Computed values

1. AlZn$_{2}$AsSe$_{2}$ (space group C222): r²SCAN formation energy -0.75 eV/atom
2. Si$_{2}$S$_{3}$Cl$_{2}$ (space group C2/m): optB86b-vdW volume 26.6 Å³/atom
3. PbGaF7 (space group P21): r2SCAN+rVV10 volume 12.3 Å³/atom
4. Ti$_{2}$Al$_{9}$RbO$_{18}$ (space group P-3m1): r²SCAN bulk modulus 50 GPa
5. Li12HgCd5S12 (space group P-42m): HSE06 calculated band gap with spin-orbit coupling 2.61 eV
6. MgGaBr3 (space group Pnma): HSE06 calculated least direct gap 4.04 eV
7. ZnIr$_{2}$B$_{2}$ (space group I4/mmm): r²SCAN formation energy -0.35 eV/atom
8. NiRu (space group Pmmn), (001) surface: r²SCAN work function 4.45 eV
9. ScPt5Ge (space group P4/mmm), (112) surface: r²SCAN surface energy 1.75 J/m2
10. SnTe (tin monotelluride) (space group I4/m): r2SCAN+rVV10 density 5.90 g/cm³, energy above competing phases 64 meV/atom, cohesive energy 3.20 eV/atom [experimental value: SnTe (Fm-3m): density 6.5 g/cm³, cohesive energy 568 kJ/mol, or 2.94 eV per atom (heats of formation)]
11. Ga$_{3}$Cu$_{2}$AgO$_{6}$ (space group P-3m1): r²SCAN electronic permittivity by r2SCAN 5.49
12. TbNaS$_{2}$ (space group R-3m): r²SCAN formation energy -2.14 eV/atom
13. Li12Cu10Te11 (space group P1): r2SCAN+rVV10 static permittivity that screens a point charge 14.1
14. BeInAlSiP4 (space group I-4), (102) surface: r²SCAN surface energy 0.99 J/m2
15. Sn$_{8}$HfY$_{3}$ (space group P-1): r²SCAN shear modulus 45 GPa, Young's modulus 110 GPa
16. tetragonal strontium nickel molybdate: r2SCAN+U shear modulus 61 GPa, Young's modulus 160 GPa